Simulation summary

- gas-phase dissociative electron attachment e⁻ + GeCl3(OSiMe3) → GeCl3 + OSiMe3⁻: r2SCAN-D4//ωB97X-D3(BJ) (remark: not checked against measurements) thermodynamic threshold energy at 0 K 1.37 eV